Simulation summary

We ran PET-OMAD-S (machine-learned potential) on Cs₂HgSiSe₄ (space group I-4) and found that its ΔEf is -0.78 eV/atom.
We ran DFT-LDA on Sc₄Sb₃Se (space group Pmm2) and found that its ΔEf is -1.17 eV/atom.
When ZrHf₂TaN₄ (space group P2/m) is calculated with r2SCAN+rVV10 (remark: doubtful: it includes the strain energy of another functional's geometry), the ΔEf is -1.76 eV/atom.
When TaTiCo6 (space group P4/mmm) is calculated with r2SCAN+rVV10, the ΔEf is -0.09 eV/atom.
We ran MACE-MPA-0 (machine-learned potential) on SrCaSn₃O₈ (space group Cm) and found that its ΔEf is -2.29 eV/atom.
When Cu₂HfP₂ (space group P-3m1) is calculated with r²SCAN, the ΔEf is -0.71 eV/atom.
When NbRu₅ (space group Cmmm) is calculated with SevenNet-l3i5 (machine-learned potential), the ΔEf is -0.01 eV/atom.
We ran PET-OMat-S (machine-learned potential) on Y₂CoPdC (space group P4/mmm) and found that its ΔEf is -0.59 eV/atom.
We ran HSE on BaPd₂Al (space group P6₃/mmc) (remark: doubtful: it includes the strain energy of another functional's geometry) and found that its ΔEf is -0.84 eV/atom.
When Ta₃Nb₃CN₂ (space group P3m1) is calculated with PET-OMAD-S (machine-learned potential), the ΔEf is -0.85 eV/atom.
When AgInC₄N₄ (space group P-43m) is calculated with r2SCAN+D3(BJ)-ATM, the ΔEf is 0.47 eV/atom.
When InAu2Al (space group P4/mmm) is calculated with r²SCAN, the ΔEf is -0.09 eV/atom.
We ran r2SCAN+D3(BJ)-ATM on MgGeAs2 (space group I-42d) and found that its ΔEf is -0.35 eV/atom.
We ran PET-MAD-S 1.6 (machine-learned potential) on Hf3Pt2 (space group P-3m1) and found that its ΔEf is -0.80 eV/atom.
When Ca₄NAsTe (space group Cmcm) is calculated with vdW-DF3-opt2, the ΔEf is -1.37 eV/atom.
We ran rev-vdW-DF2 on HfZr₂SnO₈ (space group P-42m) (remark: doubtful: it includes the strain energy of another functional's geometry) and found that its ΔEf is -3.22 eV/atom.
We ran HSE on HfCuSi2 (space group P4/nmm) and found that its ΔEf is -0.48 eV/atom.
We ran GGA-PBEsol on LiBaBO3 (space group C2/m) and found that its ΔEf is -2.61 eV/atom.
We ran r²SCAN on CsAuS₃ (space group C2/c) and found that its ΔEf is -0.61 eV/atom.
When Cu2ZnSnSe3S (space group Cm) is calculated with DFT-LDA (remark: doubtful: it includes the strain energy of another functional's geometry), the ΔEf is -0.40 eV/atom.
We ran HSE on IrPt (space group R-3m) (remark: doubtful: it includes the strain energy of another functional's geometry) and found that its ΔEf is 0.11 eV/atom.
We ran GGA-PBEsol on Rh₂AgGa₃ (space group P4/mmm) and found that its ΔEf is -0.44 eV/atom.
We ran PET-OMat-S (machine-learned potential) on CoB₂ (space group Pmmn) and found that its ΔEf is -0.14 eV/atom.
We ran r2SCAN+rVV10 on MoNbAl₂ (space group P4/mmm) and found that its ΔEf is -0.22 eV/atom.
We ran GGA-PBEsol on BaCaAgBi (space group F-43m) and found that its ΔEf is -0.61 eV/atom.
We ran RPA@r2SCAN on NiAs-type NbS (relaxed from the NiAs structure type) (remark: doubtful: it includes the strain energy of another functional's geometry) and found that its ΔEf is -1.15 eV/atom.
We ran GGA-PBEsol on HfNb₂TiC₄ (space group P2/m) and found that its ΔEf is -0.81 eV/atom.
When TaMo2 (space group Cmmm) is calculated with r²SCAN, the ΔEf is -0.16 eV/atom.
When BaCdAgGe2 (space group I-4m2) is calculated with HSE (remark: doubtful: it includes the strain energy of another functional's geometry), the ΔEf is -0.39 eV/atom.
We ran r2SCAN+SOC on Cs₅H₃F₂ (space group C2/m) (remark: doubtful: it includes the strain energy of another functional's geometry) and found that its ΔEf is -1.30 eV/atom.
When ordered GeS₀.₅Te₁.₅ (space group Cm) is calculated with RPA@r2SCAN (remark: doubtful: it includes the strain energy of another functional's geometry), the ΔEf is -0.05 eV/atom.
When K₂Li₂MgZnTe₄ (space group Cm) is calculated with DFT-LDA (remark: doubtful: it includes the strain energy of another functional's geometry), the ΔEf is -0.91 eV/atom.